DFT results

We ran r2SCAN+rVV10 with dielectric-dependent hybrid r2SCAN band edges on I-42d CuAlTe2(110) on P-4m2 InGaAs2(112) [zincblende (110)], fit 2 (remark: not checked against measurements) and found that its Ev(film) - Ev(substrate) is -0.06 eV and its Ec(film) - Ec(substrate) is 1.58 eV.